hybrid DFT (HSE06) predicts that ZnMg5O6 (space group P-3m1) has a calculated lowest direct bandgap of 5.375 eV.
DFT (r2SCAN) predicts that InAuMg2 (space group P4/mmm) has a mean atomic volume of 19.6 Å³ per atom.
hybrid DFT (HSE06) gives calcium hafnate (space group R-3) a calculated lowest direct bandgap of 6.746 eV.
hybrid DFT (HSE06) predicts that Ga2Pd2CaSr (space group P-3m1) has a DOS within ~0.2 eV of EF of 0.524 states/eV per atom.
DFT-PBEsol predicts that ScBSe3 (space group R-3c) has a direction-averaged hole mass mh (harmonic mean) of 0.383 m_0, a G_Hill of 28.40 GPa, a Young's modulus (Voigt–Reuss–Hill average) of 74.28 GPa, an elastic constant C11 of 122.4 GPa and an elastic constant C12 of 56.61 GPa.
DFT-PBEsol gives Pb4Se3Te (space group R-3m) (remark: without LO-TO splitting) a top zone-centre optical mode of 144 cm^-1.
DFT (LDA) gives In2GaAlP3Sb (space group Cm) a wavenumber of the lowest-lying optical phonon at the Brillouin zone centre (negative if imaginary) of 58.16 cm^-1.
DFT-PBEsol gives LiAsSe2 (space group R3m) a wavenumber of the lowest-lying optical phonon at the Brillouin zone centre (negative if imaginary) of 89.53 cm^-1.
B3PW91 predicts that MgCd5Se4Te2 (space group P31m) (on the lattice of MgZn5Se4Te2) has a calculated lowest direct bandgap of 2.332 eV.
DFT (r2SCAN) predicts that Ba2Br5 (space group Ibam) has a DOS within ~0.4 eV of EF of 0.212 states/eV per atom.
DFT-PBEsol gives Be4Te3O (space group P-43m) a wavenumber of the lowest-lying optical phonon at the Brillouin zone centre (negative if imaginary) of 97.87 cm^-1.
vdW-DF-cx predicts that Ni5Re (space group P-62m) has a mean atomic volume of 11.1 Å³ per atom.
DFT-PBEsol predicts that ZnNi2CaSr (space group Imm2) has a mean atomic volume of 19.7 Å³ per atom.
DFT-PBEsol gives Y6Cd2AlIn3 (space group I4mm) a mean atomic volume of 24.9 Å³ per atom.
DFT (LDA) gives CaAgSeI (space group R-3m) a calculated band gap Eg of 1.36 eV.
DFT (r2SCAN) gives Sn4PtIr (space group P4/mmm) (+1.6% (001) biaxial strain) (remark: without LO-TO splitting) a top zone-centre optical mode of 193 cm^-1.
DFT (r2SCAN) predicts that Ga3InS2Se4 (space group Cm) has a density ρ of 4.006 g cm⁻³, an average nearest-neighbor distance ⟨dNN⟩ of 2.330 Å, an a of 13.27 Å, a lattice parameter b of 7.039 Å, a c of 7.229 Å and a cell angle beta (conventional cell) of 120.2 degrees.
BLYP gives Nb3V (space group P4/mmm) a calculated band gap Eg of 0.00 eV.
DFT-PBEsol gives ZnLuPO (space group R-3m) a direction-averaged hole mass mh (harmonic mean) of 0.339 m_0, a G_Hill of 62.30 GPa, a Young's modulus (Voigt–Reuss–Hill average) of 158.0 GPa, an elastic constant C11 of 205.3 GPa and an elastic constant C12 of 82.64 GPa.
DFT (r2SCAN) predicts that Ni2PtB3 (space group C2/m) has a DOS within ~0.4 eV of EF of 0.233 states/eV per atom, a frequency of the highest optical mode at Γ in the computed cell of 771.9 cm^-1 and an E_mix (ref. PtB and NiB, both R-3m) of -13.88 meV atom⁻¹.
DFT (r2SCAN) gives Mg2Hg2Sr3P4 (space group P-3m1) (remark: without LO-TO splitting) a top zone-centre optical mode of 331 cm^-1.
DFT (LDA) predicts that CdSr2O3 (space group I4/mmm) (under 16 GPa) has a mean atomic volume of 13.6 Å³ per atom.
WC gives AgTl2AlF6 (space group Fm-3m) a calculated band gap Eg of 3.15 eV.
GFN1-xTB (tight binding) gives SnGe2Si5 (space group P-42m) (uniaxially strained by +1% along [001]) an energy difference ΔE with respect to the unstrained lattice of 0.532 meV atom⁻¹ and a uniaxial stress (tension positive) of 0.717 GPa.